Calculated properties

Crystal & Symmetry & System & Method & Remark & Energy of formation [eV] \\
\hline
Zr$_{2}$TiAl$_{3}$ & P6$_{3}$/mmc & neutral aluminum-on-titanium antisite defect (Al$_\text{Ti}$), relative to the pure elements, supercell of 36 atoms & HSE & doubtful: it includes the strain energy of another functional's geometry & -1.15 \\
Pd$_{5}$Zn & P$\bar{6}$2m & neutral zinc monovacancy (V$_\text{Zn}$), Pd-rich limit, 36-atom supercell & HSE & doubtful: it includes the strain energy of another functional's geometry & 1.51 \\